With r²SCAN, we obtain for V_O + N near the interface of a-HfO₂ on a-In₂O₃ (0.0 Å into the amorphous HfO2 from interface 1) (remark: one site in one model; shallow levels aren't counted; includes a wider rearrangement of the stack) a stable charge state at the VBM of amorphous In₂O₃ of 4 e and a stable defect charge for the Fermi level at the bottom of the conduction band of amorphous In₂O₃ of -1 e.